Calculated properties

FeTaNbS6 (P1) / vdW-DF-cx / mixing energy relative to FeTa₂S₆ and FeNb₂S₆ in the Cm structure: -0.245 meV/atom